First-principles data

compound, symmetry, case, theory, remark, result
B1 S3 Te4 Y8, "R-3m, rhombohedral", "neutral tellurium monovacancy (VTe) (site 1 of 2), periodic cell with 32 atoms", LDA, -, N(E) within ~0.4 eV of EF 0.426 states/eV per atom
Au1 Cu1 Pt1 Ti1, "I-4m2, tetragonal", -, r2SCAN, -, N(E) within ~0.4 eV of EF 0.726 states/eV per atom
Rh3 Ti1, "Pm-3m, cubic", -, LDA (VWN), -, N(E) within ~0.4 eV of EF 0.928 states/eV per atom
PdAu17In9, I4mm, -, r2SCAN+SOC, -, N(E) within ~0.4 eV of EF 0.320 states/eV per atom
Fe7 Ni2 Pt3, "P2/m, monoclinic", "neutral oxygen interstitial (O(i)), periodic cell with 24 atoms", WC, -, N(E) within ~0.4 eV of EF 0.814 states/eV per atom; spin polarisation in the vicinity of the Fermi level -33.63 %; total spin moment per cell 43.8 μ_B; largest local magnetic moment (spin contribution) 2.823 μ_B
As4 Mo1 Ta1, "Cm, monoclinic", "niobium-for-tantalum substitution (NbTa), 1-in-6 replacement", PBEsol, -, N(E) within ~0.4 eV of EF 0.423 states/eV per atom
Ni1 Ru1 Sc1 Zn1, "F-43m, cubic", "lanthanum-for-scandium substitution (LaSc), 1-in-8 replacement", PBEsol, -, N(E) within ~0.4 eV of EF 0.622 states/eV per atom
Ga10 Pd1 Sr2, "I4/mmm, tetragonal", "barium-for-strontium substitution (BaSr), 1-in-4 replacement", r2SCAN+SOC, -, N(E) within ~0.4 eV of EF 0.272 states/eV per atom
Ag2 Al2 Co1, "R3m, rhombohedral", "copper-for-cobalt substitution (CuCo), 1-in-7 replacement", r2SCAN, -, N(E) within ~0.4 eV of EF 0.389 states/eV per atom; spin polarisation in the vicinity of the Fermi level -19.33 %; total spin moment per cell 9.685 μ_B; largest local magnetic moment (spin contribution) 1.710 μ_B
PdAu6Sn, P-6m2, "neutral Pd-on-Au antisite (site 2 of 2), 24-atom cell", HSE06, -, N(E) within ~0.4 eV of EF 0.273 states/eV per atom
Sc4Hf4BiAs3, I4mm, -, r2SCAN, -, N(E) within ~0.4 eV of EF 0.714 states/eV per atom; excess enthalpy over a mechanical mixture of P4/nmm ScHfBi and P4/nmm ScHfAs 33.50 meV/atom
Ge1 Si4 Sn1, "P-3m1, trigonal", "neutral interstitial germanium (Ge(i)), periodic cell with 36 atoms", HSE06, -, N(E) within ~0.4 eV of EF 0.096 states/eV per atom
Ti3Au2In, P4/mmm, "neutral Ti-on-In antisite, 24-atom cell", TASK, -, N(E) within ~0.4 eV of EF 0.660 states/eV per atom; spin polarisation in the vicinity of the Fermi level 17.00 %; largest local magnetic moment (spin contribution) 1.282 μ_B
Hf2 Se4 Te2 Ti1, -, "neutral tellurium monovacancy (VTe) (next to 1 Hf and 2 Ti) in a sheet, periodic cell with 27 atoms", HSE06, -, N(E) within ~0.4 eV of EF 0.184 states/eV per atom
Mo1 Nb1 Se3 Te1, "Pmn21, orthorhombic", -, MS-PBEl, -, N(E) within ~0.4 eV of EF 0.630 states/eV per atom
F5 Pd1, "C2/c, monoclinic", -, r2SCAN+D3(BJ), -, N(E) within ~0.4 eV of EF 0.845 states/eV per atom
C2 Ge1 Pb1 Y6, "Fm-3m, cubic", -, SCAN, -, N(E) within ~0.4 eV of EF 0.430 states/eV per atom
PbO2, Pnma, -, vdW-DF3-opt1, "doubtful: the average over energy may be far from the value at the Fermi level itself, and can even change the other way", N(E) within ~0.4 eV of EF 0.578 states/eV per atom
Al2 Co1 Ni3, "P4mm, tetragonal", "neutral aluminum on the nickel site (AlNi) (site 1 of 3), periodic cell with 24 atoms", SCAN, -, N(E) within ~0.4 eV of EF 0.507 states/eV per atom; spin polarisation in the vicinity of the Fermi level -5.32 %; largest local magnetic moment (spin contribution) 1.536 μ_B
MgTi4S8, R-3m, "Cl substituting for S (3-fold site), 1 in 32", r2SCAN, -, N(E) within ~0.4 eV of EF 0.501 states/eV per atom
D019 Ti3In, -, "zinc-for-indium substitution (ZnIn), 1-in-6 replacement", HSE06, -, N(E) within ~0.4 eV of EF 0.731 states/eV per atom
Ba7 Bi3 O2, "I4/mmm, tetragonal", "neutral barium monovacancy (VBa) (site 2 of 3), periodic cell with 24 atoms", PBEsol, -, N(E) within ~0.4 eV of EF 0.092 states/eV per atom
C6 Mo2 Ti3 W1, "C2/m, monoclinic", "neutral titanium monovacancy (VTi) (site 2 of 2), periodic cell with 36 atoms", HSE06, -, N(E) within ~0.4 eV of EF 0.236 states/eV per atom
L12 Ni3Ge, -, "beryllium-for-nickel substitution (BeNi), 1-in-24 replacement", r2SCAN, -, N(E) within ~0.4 eV of EF 0.491 states/eV per atom
Ga3N2P, P3m1, -, r2SCAN, -, N(E) within ~0.4 eV of EF 0.053 states/eV per atom
Pt1 Rh7, "Fm-3m, cubic", "palladium-for-platinum substitution (PdPt), 1-in-4 replacement", HSE06, -, N(E) within ~0.4 eV of EF 0.936 states/eV per atom
Hf2Ge, I4/mcm, -, optB88-vdW, -, N(E) within ~0.4 eV of EF 0.407 states/eV per atom
SrRu2GeP, I4mm, "Co substituting for Ru, 1 in 10", HISS+SOC, -, N(E) within ~0.4 eV of EF 0.297 states/eV per atom
Al1 Ba2 Zn2, "C2/m, monoclinic", "gold-for-zinc substitution (AuZn) (9-fold site), 1-in-12 replacement", BEEF-vdW, -, N(E) within ~0.4 eV of EF 0.771 states/eV per atom
Hf1 Mo1 N1, "P4/nmm, tetragonal", -, HSE06, -, N(E) within ~0.4 eV of EF 0.294 states/eV per atom
Nb1 Rh1, "Pmma, orthorhombic", "indium-for-niobium substitution (InNb) (site 1 of 2), 1-in-12 replacement", HSE06, -, N(E) within ~0.4 eV of EF 0.656 states/eV per atom
Hf5 Ir6 Mg1, "Immm, orthorhombic", -, r2SCAN, -, N(E) within ~0.4 eV of EF 0.523 states/eV per atom